Simulation summary

Q: What does transition-state theory on HSE06-D3(BJ)//r2SCAN+rVV10 give for the reaction OH* + AcOH → OAc* + H2O (AcOH = acetic acid) on model of the native oxide film on cobalt, wurtzite CoO(0001) with bridging OH at a surface density of 5.7 nm⁻² (1.40 nm² surface unit cell, gas-phase pressure of 10 Pa) (remark: r2SCAN+rVV10 missed its lab check on sticking probabilities; an upper limit; no saddle was found; with estimated vibrations)?
A: The log10 of the net rate per site in s⁻¹, ignoring competing reactions (150 °C) is 4.5, the log10 of the net rate per site in s⁻¹, ignoring competing reactions (250 °C) is 4.5, the log10 of the net rate per site in s⁻¹, ignoring competing reactions (350 °C) is 4.4 and the log10 of the net rate per site in s⁻¹, ignoring competing reactions (450 °C) is 4.4.

Q: What does transition-state theory on rev-vdW-DF2//r2SCAN+rVV10 give for the reaction CF3COOH → O2CCF3* + H* (opening one of the surface's Si-N bonds) on a-Si3N4 with 4.3 NH2/nm² and 4.3 NH/nm² (1.16 nm² surface unit cell, gas-phase pressure of 10 Pa) (remark: this method missed its lab check on sticking probabilities; its edge-sharing tetrahedra may be unusually reactive; one patch of a glass that a learned potential made; the product can fall back, so it assumes a further step that takes 1 s; the slab has a lower form; with estimated vibrations)?
A: The log10 of the net rate per site in s⁻¹, ignoring competing reactions (150 °C) is 1.6, the log10 of the net rate per site in s⁻¹, ignoring competing reactions (250 °C) is -1.3, the log10 of the net rate per site in s⁻¹, ignoring competing reactions (350 °C) is -3.3 and the log10 of the net rate per site in s⁻¹, ignoring competing reactions (450 °C) is -4.7.

Task: estimate the transition-state theory on rev-vdW-DF2//r2SCAN+rVV10 result for the reaction BuSH → SBu* + H* (by S-H scission, on the surface's metal atoms; BuSH = butanethiol) on Mo(110) with a (2×1) array of threefold-coordinated O adatoms at a coverage of 0.5 ML (1.12 nm² surface unit cell, gas-phase pressure of 10 Pa) (remark: this method missed its lab check on sticking probabilities; assumes that the H is carried off; with estimated vibrations).
Answer: log10 of the net rate per site in s⁻¹, ignoring competing reactions (150 °C) 4.4, log10 of the net rate per site in s⁻¹, ignoring competing reactions (250 °C) 4.4, log10 of the net rate per site in s⁻¹, ignoring competing reactions (350 °C) 4.3 and log10 of the net rate per site in s⁻¹, ignoring competing reactions (450 °C) 4.3

Task: estimate the transition-state theory on r2SCAN+rVV10 result for the reaction RuCp2 → C10H9Ru* + H* (by C-H scission; RuCp2 = bis(cyclopentadienyl)ruthenium) at a full inhibitor layer of pyridine (bound by pyridine → pyridine*; 2.5 per nm²), less one molecule per cell, on bare ruthenium(0001) (1.57 nm² surface unit cell, gas-phase pressure of 10 Pa) (remark: not checked against measurements; assumes that the H is carried off; from a constrained structure, not a true saddle; with estimated vibrations).
Answer: log10 of the net rate per site in s⁻¹, ignoring competing reactions (150 °C) 4.2, log10 of the net rate per site in s⁻¹, ignoring competing reactions (250 °C) 4.2 and log10 of the net rate per site in s⁻¹, ignoring competing reactions (350 °C) 4.1

Task: estimate the transition-state theory on HSE06-D3(BJ)//r2SCAN+rVV10 result for the reaction O-H* + Ru(acac)3 → O-Ru(acac)2* + Hacac (Ru(acac)3 = tris(acetylacetonato)ruthenium) at a full inhibitor layer of (dimethylamino)trimethylsilane (bound by SiMe3(NMe2) + H* → SiC3H9* + C2H7N; 2.8 per nm²), less one molecule per cell, on amorphous SiO2 with 4.1 OH/nm² (1.45 nm² surface unit cell, gas-phase pressure of 10 Pa) (remark: not checked against measurements; crowded by its periodic images; from a constrained structure, not a true saddle; one patch of a glass that a learned potential made; the slab has a lower form; the top may be a constrained point on the way into the layer; with estimated vibrations).
Answer: log10 of the net rate per site in s⁻¹, ignoring competing reactions (150 °C) -19.3, log10 of the net rate per site in s⁻¹, ignoring competing reactions (250 °C) -16.6 and log10 of the net rate per site in s⁻¹, ignoring competing reactions (350 °C) -14.7

Q: What does transition-state theory on r2SCAN+rVV10 give for the reaction O-H* + MoCl5 → O-MoCl4* + HCl at a full inhibitor layer of (dimethylamino)trimethylsilane (bound by SiMe3(NMe2) + H* → SiC3H9* + C2H7N; 2.7 per nm²) on amorphous Al2O3 with 7.2 OH/nm² (1.11 nm² surface unit cell, gas-phase pressure of 10 Pa) (remark: not checked against measurements; one patch of a glass that a learned potential made; the slab has a lower form; with estimated vibrations)?
A: The log10 of the net rate per site in s⁻¹, ignoring competing reactions (250 °C) is -5.7, the log10 of the net rate per site in s⁻¹, ignoring competing reactions (400 °C) is -4.7 and the log10 of the net rate per site in s⁻¹, ignoring competing reactions (550 °C) is -4.0.

Q: What does transition-state theory on rev-vdW-DF2//r2SCAN+rVV10 give for the reaction Si-H* + RuCpEt(CO)2 → Si-Ru(C5H5)(CO)2* + C2H6 (RuCpEt(CO)2 = dicarbonyl(cyclopentadienyl)(ethyl)ruthenium) on H/Si(100)-(2×1) at one H per dimer atom (1.18 nm² surface unit cell, gas-phase pressure of 10 Pa) (remark: this method missed its lab check on sticking probabilities; a lower path may exist; with estimated vibrations)?
A: The log10 of the net rate per site in s⁻¹, ignoring competing reactions (150 °C) is -18.0, the log10 of the net rate per site in s⁻¹, ignoring competing reactions (250 °C) is -14.6, the log10 of the net rate per site in s⁻¹, ignoring competing reactions (350 °C) is -12.3 and the log10 of the net rate per site in s⁻¹, ignoring competing reactions (450 °C) is -10.5.

Q: What does transition-state theory on r2SCAN+rVV10 give for the reaction Ru(tmm)(CO)3 → Ru(tmm)(CO)2* + CO (Ru(tmm)(CO)3 = tricarbonyl(trimethylenemethane)ruthenium) at a full inhibitor layer of acetylacetone (enol) (bound by Hacac + OH* → C5H7O2* + H2O; 3.0 per nm²) on monoclinic ZrO2(-111), hydroxylated (4.5 bridging OH per nm²) (1.33 nm² surface unit cell, gas-phase pressure of 10 Pa) (remark: not checked against measurements; from a constrained structure, not a true saddle; the final products' energy is unknown; with estimated vibrations)?
A: The log10 of the net rate per site in s⁻¹, ignoring competing reactions (150 °C) is -43.9, the log10 of the net rate per site in s⁻¹, ignoring competing reactions (250 °C) is -35.7 and the log10 of the net rate per site in s⁻¹, ignoring competing reactions (350 °C) is -30.0.

Task: estimate the transition-state theory on optB88-vdW//r2SCAN+rVV10 result for the reaction [S]* + Mo(NMe2)4 → NMe2* + [S]Mo(NMe2)3* (Mo(NMe2)4 = tetrakis(dimethylamido)molybdenum) at a full inhibitor layer of butanethiol (bound by BuSH → C4H9* + S* + ½ H2; 2.7 per nm²) on bare tungsten(110) (1.48 nm² surface unit cell, gas-phase pressure of 10 Pa) (remark: not checked against measurements; from a constrained structure, not a true saddle; the product can fall back, so it assumes a further step that takes 1 s; the top may be a constrained point on the way into the layer; with estimated vibrations).
Answer: log10 of the net rate per site in s⁻¹, ignoring competing reactions (150 °C) -5.4, log10 of the net rate per site in s⁻¹, ignoring competing reactions (250 °C) -7.8 and log10 of the net rate per site in s⁻¹, ignoring competing reactions (350 °C) -9.4

Q: What does transition-state theory on optB88-vdW//r2SCAN+rVV10 give for the reaction Hf(NMe2)4 → HfC8H24N4(H)* (in which the surface's O-H bond parts, with what it took from the surface in brackets; Hf(NMe2)4 = tetrakis(dimethylamido)hafnium) at a full inhibitor layer of ethanol (bound by EtOH + OH* → C2H5O* + H2O; 5.9 per nm²) on amorphous HfO2 with 6.7 OH/nm² (1.19 nm² surface unit cell, gas-phase pressure of 10 Pa) (remark: not checked against measurements; a product has no bond to the surface, and might desorb; one patch of a glass that a learned potential made; the product can fall back, so it assumes a further step that takes 1 s; with estimated vibrations)?
A: The log10 of the net rate per site in s⁻¹, ignoring competing reactions (150 °C) is -30.9, the log10 of the net rate per site in s⁻¹, ignoring competing reactions (250 °C) is -29.0 and the log10 of the net rate per site in s⁻¹, ignoring competing reactions (350 °C) is -27.7.

Task: estimate the transition-state theory on optB88-vdW//r2SCAN+rVV10 result for the reaction MoO2Cl2 → MoO2Cl* + Cl* at a full inhibitor layer of pivalic acid (bound by tBuCOOH → C5H9O2* + ½ H2; 3.9 per nm²) on clean TiN(100) surface (1.78 nm² surface unit cell, gas-phase pressure of 10 Pa) (remark: not checked against measurements; a product has no bond to the surface, and might desorb; its electronic state is in doubt; the adsorbed precursor is ionized, so this holds only at about one per cell; the product can fall back, so it assumes a further step that takes 1 s; the reference layer relaxed to a lower form; with estimated vibrations).
Answer: log10 of the net rate per site in s⁻¹, ignoring competing reactions (250 °C) -21.8, log10 of the net rate per site in s⁻¹, ignoring competing reactions (400 °C) -20.1 and log10 of the net rate per site in s⁻¹, ignoring competing reactions (550 °C) -19.0

Q: What does transition-state theory on r2SCAN+rVV10 give for the reaction MoCl5 → MoCl4* + Cl* at a full inhibitor layer of butanethiol (bound by BuSH + OH* → C4H9S* + H2O; 4.1 per nm²), less one molecule per cell, on amorphous MoO3, OH coverage 4.1 nm⁻² (native MoOx model) (1.46 nm² surface unit cell, gas-phase pressure of 10 Pa) (remark: not checked against measurements; a product has no bond to the surface, and might desorb; a structure isn't fully relaxed; a surface atom is drawn up, over an unknown barrier; from a constrained structure, not a true saddle; may be too low, as electrons probably enter the slab's coarsely sampled conduction band; one patch of a glass that a learned potential made; the product can fall back, so it assumes a further step that takes 1 s; with estimated vibrations)?
A: The log10 of the net rate per site in s⁻¹, ignoring competing reactions (250 °C) is -1.4, the log10 of the net rate per site in s⁻¹, ignoring competing reactions (400 °C) is -3.4 and the log10 of the net rate per site in s⁻¹, ignoring competing reactions (550 °C) is -5.3.

Q: What does transition-state theory on rev-vdW-DF2//r2SCAN+rVV10 give for the reaction MoCl5 → MoCl4* + Cl* at a full inhibitor layer of butylphosphonic acid (bound by BuPO3H2 + OH* → PC4H10O3* + H2O; 3.4 per nm²) on amorphous TiO2 with 4.1 OH/nm² (1.46 nm² surface unit cell, gas-phase pressure of 10 Pa) (remark: not checked against measurements; a higher saddle may lie on the way; a product has no bond to the surface, and might desorb; a surface atom is drawn up, over an unknown barrier; an unconfirmed saddle; one patch of a glass that a learned potential made; the product can fall back, so it assumes a further step that takes 1 s; with estimated vibrations)?
A: The log10 of the net rate per site in s⁻¹, ignoring competing reactions (250 °C) is -10.3, the log10 of the net rate per site in s⁻¹, ignoring competing reactions (400 °C) is -8.7 and the log10 of the net rate per site in s⁻¹, ignoring competing reactions (550 °C) is -9.4.

Task: estimate the transition-state theory on rev-vdW-DF2//r2SCAN+rVV10 result for the reaction O-H* + Ru(acac)2(CO)2 → O-Ru(acac)(CO)2* + Hacac (Ru(acac)2(CO)2 = bis(acetylacetonato)dicarbonylruthenium) on amorphous Ta2O5 with 4.7 OH/nm² (1.27 nm² surface unit cell, gas-phase pressure of 10 Pa) (remark: this method missed its lab check on sticking probabilities; crowded by its periodic images; one patch of a glass that a learned potential made; the saddle may be that of another motion; the slab has a lower form).
Answer: log10 of the net rate per site in s⁻¹, ignoring competing reactions (150 °C) -3.7, log10 of the net rate per site in s⁻¹, ignoring competing reactions (250 °C) -3.7, log10 of the net rate per site in s⁻¹, ignoring competing reactions (350 °C) -3.7 and log10 of the net rate per site in s⁻¹, ignoring competing reactions (450 °C) -3.7

Task: estimate the transition-state theory on r2SCAN+rVV10 result for the reaction O-H* + Ru(tmm)(CO)3 → O-Ru(CO)3(tmm·H)* (Ru(tmm)(CO)3 = tricarbonyl(trimethylenemethane)ruthenium) at a full inhibitor layer of acetic acid (bound by AcOH + OH* → C2H3O2* + H2O; 3.4 per nm²), less one molecule per cell, on amorphous WO3 with 4.1 OH/nm² (model of the native oxide on W) (1.46 nm² surface unit cell, gas-phase pressure of 10 Pa) (remark: not checked against measurements; from a constrained structure, not a true saddle; one patch of a glass that a learned potential made; the product can fall back, so it assumes a further step that takes 1 s; with estimated vibrations).
Answer: log10 of the net rate per site in s⁻¹, ignoring competing reactions (150 °C) -5.6, log10 of the net rate per site in s⁻¹, ignoring competing reactions (250 °C) -7.2 and log10 of the net rate per site in s⁻¹, ignoring competing reactions (350 °C) -8.3

Q: What does transition-state theory on optB88-vdW//r2SCAN+rVV10 give for the reaction Hf(OtBu)4 → C16H35HfO4* + H* (by C-H scission; Hf(OtBu)4 = tetrakis(tert-butoxo)hafnium) at a full inhibitor layer of butylphosphonic acid (bound by BuPO3H2 → PC4H10O3* + ½ H2; 5.4 per nm²) on bare copper(111) (1.48 nm² surface unit cell, gas-phase pressure of 10 Pa) (remark: not checked against measurements; a surface atom is drawn up, over an unknown barrier; from a constrained structure, not a true saddle; the final products' energy is unknown; with estimated vibrations)?
A: The log10 of the net rate per site in s⁻¹, ignoring competing reactions (150 °C) is -29.7, the log10 of the net rate per site in s⁻¹, ignoring competing reactions (250 °C) is -25.1 and the log10 of the net rate per site in s⁻¹, ignoring competing reactions (350 °C) is -21.9.

Q: What does transition-state theory on HSE06-D3(BJ)//r2SCAN+rVV10 give for the reaction O-H* + AsH3 → O-AsH2* + H2 on amorphous Si2N2O (1.7 NH2/nm², 3.4 OH/nm², 3.4 NH/nm²) (1.18 nm² surface unit cell, gas-phase pressure of 10 Pa) (remark: r2SCAN+rVV10 missed its lab check on sticking probabilities; its edge-sharing tetrahedra may be unusually reactive; one patch of a glass that a learned potential made; the slab has a lower form; with estimated vibrations)?
A: The log10 of the net rate per site in s⁻¹, ignoring competing reactions (150 °C) is -24.9, the log10 of the net rate per site in s⁻¹, ignoring competing reactions (250 °C) is -19.9, the log10 of the net rate per site in s⁻¹, ignoring competing reactions (350 °C) is -16.6 and the log10 of the net rate per site in s⁻¹, ignoring competing reactions (450 °C) is -14.1.

Task: estimate the transition-state theory on r2SCAN+rVV10 result for the reaction PH3 → PH2* + H* on clean (100) surface of Si0.5Ge0.5 with p(2×2) ordering of buckled dimers (1.22 nm² surface unit cell, gas-phase pressure of 10 Pa) (remark: this method missed its lab check on sticking probabilities; a by-product's leaving isn't counted; a lower path may exist; one random arrangement of the alloy; the product can fall back, so it assumes a further step that takes 1 s).
Answer: log10 of the net rate per site in s⁻¹, ignoring competing reactions (150 °C) 4.6, log10 of the net rate per site in s⁻¹, ignoring competing reactions (250 °C) 3.9, log10 of the net rate per site in s⁻¹, ignoring competing reactions (350 °C) 1.8 and log10 of the net rate per site in s⁻¹, ignoring competing reactions (450 °C) 0.0